DFT results

Formula & Method & Result \\
\hline
(10-13) grain boundary in Ru with C in hole 1 and S in hole 2 and S for its roomy atom, in a 2-fold cell & PET-MAD (a learned potential) & GB segregation energy E$_{seg}$ per defect -0.501 eV; grain boundary expansion 0.779 Å \\
Se for Si in plane 1 (site 5, with 3 Ti and 2 Si as neighbours) at a contact of amorphous Ti0.50Si0.50 on Si, wide sample 4 & PET-MAD (a learned potential, unrelaxed) & energy change on segregation from the bulk -1.49 eV \\
W Σ13(510) GB with interstitial Si at site 1 and substitutional Si at the large-volume site & PET-MAD (a learned potential) & GB segregation energy E$_{seg}$ per defect -1.29 eV; grain boundary expansion 1.22 Å \\
O on the Pt(111)-supported Mg monolayer with an interlayer of Os (slab strained by +9%) & PET-MAD (a learned potential) & energy of adsorption of oxygen at 1/4 ML surface coverage -5.60 eV; O adsorption energy (θ = 1/4 → 1/2 ML) -5.04 eV; adsorption energy E$_{ads}$ of the O added between 1/2 and 1 ML -4.39 eV; vertical vibrational frequency of oxygen at a coverage of 1/4 monolayer 327 cm^-1 \\
O$_2$ on pristine Co(0001) & the mean of r2SCAN and BEEF-vdW & O$_2$ dissociation activation energy E$_a$ 0.00 eV; adsorption energy of dissociatively adsorbed O$_2$ -4.85 eV; work function before O$_2$ adsorption 5.04 eV \\
Ru (11$\bar{2}$4) grain boundary (structure 2) & LDA (CP2K, unrelaxed, minimal basis) & GB resistance-area product (RA) 0.5354 fΩ m² \\
arsenic jump along Ge-O-Si(IV), with Ge replacing Si(II), across Si-O-Si linkage no. 32 (148°) in Si(111)–SiO$_2$ interface model A at a strain of -5.0% & PET-MAD (a learned potential) & formation energy referenced to the atom in crystalline Si 2.99 eV; reaction energy of the hop 0.787 eV \\
oxygen adsorbed on Al(111) strained by -1% & PET-MAD (a learned potential) & energy of adsorption of oxygen at 1/4 ML surface coverage -5.41 eV; O adsorption energy (θ = 1/4 → 1/2 ML) -5.62 eV; adsorption energy E$_{ads}$ of the O added between 1/2 and 1 ML -5.97 eV; vertical vibrational frequency of oxygen at a coverage of 1/4 monolayer 406 cm^-1 \\
sample 17 of the junction between amorphous Ti$_{0.50}$(Si,Ge)0.50 and the underlying Si$_{0.5}$Ge$_{0.5}$ with one P atom in an interstice of the film (site 2, coordination shell of 2 Ti, 3 Ge and 1 Si) & r2SCAN (VASP, relaxed) & energy change on segregation from the bulk -1.24 eV; ΔΦ$_{Bn}$ -0.0767 eV; dopant-induced volume change 1.51 Å³ \\
substitutional S on Ge site 3 (1 Ti, 3 Ge and 1 Si neighbors) in plane 2 of the amorphous Ti$_{0.50}$(Si,Ge)0.50/Si$_{0.5}$Ge$_{0.5}$ contact (wide sample 5) & r2SCAN (VASP, relaxed) & energy change on segregation from the bulk -1.37 eV; ΔΦ$_{Bn}$ -0.185 eV; dopant-induced volume change -4.07 Å³ \\
AlCl insertion step at the H$_3$Si–NHSiH$_3$ bond & CCSD(T) at the basis limit & precursor complex binding energy 21.30 kJ/mol; activation barrier for insertion 68.41 kJ/mol; net energy change from reactants to products -118.98 kJ/mol \\
oxygen adsorbed on a single atomic layer of technetium on iridium (111) subjected to +4.5% strain & the mean of r2SCAN and BEEF-vdW & energy of adsorption of oxygen at 1/4 ML surface coverage -4.02 eV; O adsorption energy (θ = 1/4 → 1/2 ML) -3.65 eV; adsorption energy E$_{ads}$ of the O added between 1/2 and 1 ML -3.17 eV; adsorbate-induced work function change at 1/4 ML 0.02 eV; vertical vibrational frequency of oxygen at a coverage of 1/4 monolayer 462 cm^-1; energy cost of switching the first and second atomic layers with O on the surface 0.36 eV per atom \\
Sb for Si in plane 3 (site 4, with 4 Si as neighbours) at a contact of amorphous Ti0.50Si0.50 on Si, sample 14 & a tunnelling model on HSE06 + spin-orbit coupling & base-10 logarithm of the contact resistivity in Ω·cm² -9.22 \\
C_Si at the a-Ti$_{0.50}$Si$_{0.50}$/Si contact (sample 3, plane 1, site 3, neighbours: 4 Ti, 3 Si) & PET-MAD (a learned potential, unrelaxed) & energy change on segregation from the bulk -0.212 eV \\
Ga substituting for Si in atomic plane 4 of the interface between amorphous Ti$_{0.50}$(Si,Ge)0.50 and Si$_{0.5}$Ge$_{0.5}$ (site 1, coordinated by 2 Ge and 2 Si, sample 1) & r2SCAN (VASP, relaxed, k points: 4) & energy change on segregation from the bulk -0.126 eV; ΔΦ$_{Bn}$ 0.733 eV; dopant-induced volume change 1.62 Å³ \\
O hopping along Si⁰-Si²⁺-BH(for O) at a thick Si(001)/SiO2 interface, model F (entry 52: Si-Si 2.33 Å, Si-O-Si 155°) & PET-MAD (a learned potential) & reaction energy of the hop -0.820 eV; activation energy for migration 1.48 eV \\